Computed values

silicon vacancy (V_Si) in the vicinity of the Si(111)-SiO2 interface, 1.9 Å into the Si from interface 1, at a site bonded to 4 Si by HISS (remark: one site in one model; a nearby site is lower; a lower state of another sort isn't counted; the same calculation in HSE06 missed its lab check) → disproportionation energy U_eff for 2 D^q → D^(q+1) + D^(q−1), q = +1 0.56 eV, disproportionation energy U_eff for 2 D^q → D^(q+1) + D^(q−1), q = 0 0.72 eV
vacancy on the Ge site near the interface of HfO2/SiO2 on Si0.5Ge0.5(001) pseudomorphic to Si, 1.7 Å into the Si0.5Ge0.5 from interface 1, the upper (001) face of Si0.5Ge0.5 against SiO2, at a site bonded to 4 Si by HISS (remark: one site in one model; a nearby site is lower; a lower state of another sort isn't counted; includes a wider rearrangement of the stack; not converged with the cell's size; the same calculation in HSE06 missed its lab check) → disproportionation energy U_eff for 2 D^q → D^(q+1) + D^(q−1), q = -1 0.59 eV
an O vacancy near the interface of monoclinic ZrO2(001) on amorphous SiO2, 1.9 Å into the amorphous SiO2 from interface 2, at a site bonded to 2 Si by r2SCAN (remark: one site in one model; not converged with the cell's size; the same calculation in HSE06 missed its lab check) → disproportionation energy U_eff for 2 D^q → D^(q+1) + D^(q−1), q = +1 -2.91 eV
interstitial O near the interface of amorphous HfO2 on amorphous InGaZnO4, 0.8 Å into the amorphous HfO2 from interface 2, bonded to 1 Hf + 1 In + 1 O at charge 0, bonded to 3 Hf + 1 In at charge -2 by HISS (remark: one site in one model; not converged with the cell's size; the same calculation in HSE06 missed its lab check) → disproportionation energy U_eff for 2 D^q → D^(q+1) + D^(q−1), q = -1 -0.60 eV
hydrogen interstitial close to the amorphous La2O3/amorphous SiO2 interface, 1.6 Å into the amorphous La2O3 from interface 2, bonded to 1 La + 1 O at charge +1, bonded to 4 La at charge -1 by TASK (remark: one site in one model; includes a wider rearrangement of the stack; the H stays a proton, with its electrons on the stack's own atoms; not converged with the cell's size; its depth differs with its charge; the same calculation in HSE06 missed its lab check) → disproportionation energy U_eff for 2 D^q → D^(q+1) + D^(q−1), q = 0 -2.32 eV
silicon vacancy (V_Si) in the vicinity of the Si(001)-Si4O5N2 interface, 0.6 Å into the Si from interface 2, at a site bonded to 2 O + 2 Si by TASK (remark: one site in one model; a nearby site is lower; a lower state of another sort isn't counted; the defect moves or rebonds away from this site; includes a wider rearrangement of the stack; the carrier is trapped on other atoms nearby; its rebonding leaves an atom further out short of a bond; the same calculation in HSE06 missed its lab check) → disproportionation energy U_eff for 2 D^q → D^(q+1) + D^(q−1), q = 0 2.44 eV
oxygen interstitial close to the amorphous HfO2/amorphous InGa3Zn2O8 interface, 0.7 Å into the amorphous HfO2 from interface 1, bonded to 1 O at charge +2, bonded to 2 Hf + 2 Zn at charge -2 by HSE06 (remark: one site in one model; includes a wider rearrangement of the stack; not converged with the cell's size; this method missed its lab check) → disproportionation energy U_eff for 2 D^q → D^(q+1) + D^(q−1), q = -1 -0.82 eV
interstitial In near the interface of amorphous HfO2 on amorphous InGaZn4O7, 0.4 Å into the amorphous HfO2 from interface 1, bonded to 4 O at charge +3, bonded to 3 O at charge +1 by TASK (remark: one site in one model; includes a wider rearrangement of the stack; the defect moves or rebonds away from this site; not converged with the cell's size; its depth differs with its charge; the same calculation in HSE06 missed its lab check) → disproportionation energy U_eff for 2 D^q → D^(q+1) + D^(q−1), q = +2 -1.18 eV
a Ga vacancy near the interface of Al2SiO5 on GaN(0001), 1.5 Å into the GaN from interface 2, the N face, (000-1), of GaN against Al2SiO5, at a site bonded to 4 N by r2SCAN (remark: one site in one model; the defect moves or rebonds away from this site; includes a wider rearrangement of the stack; not converged with the cell's size; the same calculation in HSE06 missed its lab check) → disproportionation energy U_eff for 2 D^q → D^(q+1) + D^(q−1), q = +3 0.76 eV, disproportionation energy U_eff for 2 D^q → D^(q+1) + D^(q−1), q = +2 0.46 eV
an As vacancy near the interface of Al2O3 on In-terminated InAs(001), 2.0 Å into the InAs from interface 1, the upper cation-terminated (001) face of InAs against Al2O3, at a site bonded to 4 In by HSE06 (remark: one site in one model; a nearby site is lower; a lower state of another sort isn't counted; includes a wider rearrangement of the stack; the defect moves or rebonds away from this site; not converged with the cell's size; this method missed its lab check) → disproportionation energy U_eff for 2 D^q → D^(q+1) + D^(q−1), q = +2 -0.36 eV
interstitial oxygen in amorphous InGaZnO4 quenched at 270 K/ps, at a site where it rests at charge 0 as a peroxide ion, with O bonded to In at 2.15 Å, In at 2.21 Å, Zn at 2.36 Å, and O bonded to Zn at 1.99 Å, Zn at 2.12 Å by HSE06 (remark: a learned potential made the glass; not checked against measurements, and a related check on crystals missed; a single hole may be bound too weakly; one site in one model; a lower form of another sort isn't counted) → effective electron correlation energy (U) -1.05 eV
a Si vacancy near the interface of HfO2/SiO2 on Si(001), 1.7 Å into the Si from interface 1, the upper (001) face of Si against SiO2, at a site bonded to 4 Si by HISS (remark: one site in one model; a nearby site is lower; a lower state of another sort isn't counted; the defect moves or rebonds away from this site; includes a wider rearrangement of the stack; the same calculation in HSE06 missed its lab check) → disproportionation energy U_eff for 2 D^q → D^(q+1) + D^(q−1), q = +1 0.72 eV, disproportionation energy U_eff for 2 D^q → D^(q+1) + D^(q−1), q = 0 0.11 eV
interstitial O near the interface of SiO2 on the polar faces of 4H-SiC, 0.6 Å into the amorphous SiO2 from interface 2, the C face, (000-1), of 4H-SiC against SiO2, bonded to 2 Si at charge 0, bonded to 2 Si at charge -2 by HSE06 (remark: one site in one model; includes a wider rearrangement of the stack; its rebonding leaves an atom further out short of a bond; the defect moves or rebonds away from this site; not converged with the cell's size; this method missed its lab check) → disproportionation energy U_eff for 2 D^q → D^(q+1) + D^(q−1), q = -1 -0.54 eV
O vacancy near the interface of amorphous Al2O3 on single-layer WSe2, 1.7 Å into the amorphous Al2O3 from interface 1, at a site bonded to 3 Al by HISS (remark: one site in one model; not converged with the cell's size; a lower structure may be missing; the same calculation in HSE06 missed its lab check) → disproportionation energy U_eff for 2 D^q → D^(q+1) + D^(q−1), q = +1 -0.57 eV
N on O's site near the interface of amorphous Al2O3 on amorphous InGa3Zn2O8, 6.3 Å into the amorphous InGa3Zn2O8 from interface 1, at a site bonded to 1 Ga + 2 In + 1 Zn by r2SCAN (remark: one site in one model; includes a wider rearrangement of the stack; a lower state of another sort isn't counted; not converged with the cell's size; an unsure charge correction; the same calculation in HSE06 missed its lab check) → disproportionation energy U_eff for 2 D^q → D^(q+1) + D^(q−1), q = +4 0.11 eV
vacant Ga site near the interface of pseudomorphic Al0.5Ga0.5N on GaN(0001), 4.1 Å into the Al0.5Ga0.5N from interface 1, the Ga face, (0001), of GaN against Al0.5Ga0.5N, at a site bonded to 4 N by TASK (remark: one site in one model; the same calculation in HSE06 missed its lab check) → disproportionation energy U_eff for 2 D^q → D^(q+1) + D^(q−1), q = -1 0.46 eV, disproportionation energy U_eff for 2 D^q → D^(q+1) + D^(q−1), q = -2 0.34 eV
Fe-on-In substitutional defect near the amorphous HfO2/amorphous In3GaZn2O8 heterointerface, 0.7 Å into the amorphous In3GaZn2O8 from interface 2, at a site bonded to 6 O by TASK (remark: one site in one model; includes a wider rearrangement of the stack; not converged with the cell's size) → disproportionation energy U_eff for 2 D^q → D^(q+1) + D^(q−1), q = +1 1.14 eV
N on O's site near the interface of amorphous Al2O3 on amorphous InGaZnO4, 2.7 Å into the amorphous InGaZnO4 from interface 2, at a site bonded to 1 Ga + 2 In + 1 Zn by HSE06 (remark: one site in one model; includes a wider rearrangement of the stack; this method missed its lab check) → disproportionation energy U_eff for 2 D^q → D^(q+1) + D^(q−1), q = +1 0.61 eV, disproportionation energy U_eff for 2 D^q → D^(q+1) + D^(q−1), q = 0 -1.42 eV
oxygen vacancy near the interface between amorphous Al2O3 and ZnO(11-20), 1.7 Å into the amorphous Al2O3 from interface 1, at a site bonded to 3 Al by r2SCAN (remark: one site in one model; a nearby site is lower; a lower state of another sort isn't counted; a lower structure may be missing; the same calculation in HSE06 missed its lab check) → disproportionation energy U_eff for 2 D^q → D^(q+1) + D^(q−1), q = +1 -0.79 eV
a Si vacancy near the interface of Si3N4 on Si(111), 1.7 Å into the Si from interface 1, at a site bonded to 4 Si by HISS (remark: one site in one model; the defect moves or rebonds away from this site; the same calculation in HSE06 missed its lab check) → disproportionation energy U_eff for 2 D^q → D^(q+1) + D^(q−1), q = +1 -0.74 eV, disproportionation energy U_eff for 2 D^q → D^(q+1) + D^(q−1), q = 0 3.20 eV, disproportionation energy U_eff for 2 D^q → D^(q+1) + D^(q−1), q = -1 -1.17 eV
vacancy on the Si site near the Al2O3-on-4H-SiC(0001) interface, 5.9 Å into the 4H-SiC from interface 1, the Si face, (0001), of 4H-SiC against Al2O3, at a site bonded to 4 C by TASK (remark: one site in one model; the same calculation in HSE06 missed its lab check) → disproportionation energy U_eff for 2 D^q → D^(q+1) + D^(q−1), q = -2 0.34 eV, disproportionation energy U_eff for 2 D^q → D^(q+1) + D^(q−1), q = -3 0.51 eV
O vacancy near the amorphous La2O3/amorphous HfO2 interface, 1.5 Å into the amorphous La2O3 from interface 2, at a site bonded to 1 Hf + 2 La by r2SCAN (remark: one site in one model; a lower structure may be missing; the same calculation in HSE06 missed its lab check) → disproportionation energy U_eff for 2 D^q → D^(q+1) + D^(q−1), q = +1 0.42 eV
interstitial H near the interface of amorphous SiO2 on β-Ga2O3(010), 0.0 Å into the β-Ga2O3 from interface 2, bonded to 1 O at charge +1, bonded to 1 Ga at charge -1 by HISS (remark: one site in one model; the H stays a proton, with its electrons on the stack's own atoms; the same calculation in HSE06 missed its lab check) → disproportionation energy U_eff for 2 D^q → D^(q+1) + D^(q−1), q = 0 -0.29 eV
In vacancy close to the interface between HfO2 and the In-terminated InAs(001) surface, 3.5 Å into the InAs from interface 2, the lower cation-terminated (001) face of InAs against HfO2, at a site bonded to 4 As by r2SCAN (remark: one site in one model; the defect moves or rebonds away from this site; not converged with the cell's size; the same calculation in HSE06 missed its lab check) → disproportionation energy U_eff for 2 D^q → D^(q+1) + D^(q−1), q = 0 -0.75 eV